Simulation summary

Hf$_{0.5}$Zr$_{0.5}$O$_2$ in the tetragonal P42/nmc structure with Co replacing 3.12% of the cations, charge-balanced by vacancies on 1.56% of the O sites, fully relaxed Zr$_{16}$Hf$_{15}$CoO$_{63}$ supercell, one special quasi-random structure by r²SCAN+rVV10 (remark: the cell is held, and may deform if free) -> effective frequency of the polar lattice vibrations 174 cm⁻¹
Hf$_{0.5}$Zr$_{0.5}$O$_2$ in the tetragonal P42/nmc structure with Sb replacing 18.8% of the cations, charge-balanced by vacancies on 4.69% of the O sites, fully relaxed Hf$_{13}$Zr$_{13}$Sb$_6$O$_{61}$ supercell, one special quasi-random structure by r²SCAN+rVV10 (remark: the tetragonal cell is distorted, and is tetragonal only on average; the cell is held, and may deform if free) -> effective frequency of the polar lattice vibrations 216 cm⁻¹